First-principles data

We ran PBEsol on random substitution of aluminum by hafnium in nickel monoaluminide (NiAl) [Pm-3m] (Al-site fraction 6%, overall site fraction 2.8/100) and found that its smallest nearest-neighbour separation between hafnium atoms is 2.99 Å, its minimum Hf–Al nearest-neighbor distance is 2.83 Å, its minimum Hf–Ni nearest-neighbor distance is 2.52 Å, its smallest nearest-neighbour separation between aluminum atoms is 2.76 Å, its minimum Al–Ni nearest-neighbor distance is 2.43 Å and its smallest nearest-neighbour separation between nickel atoms is 2.73 Å.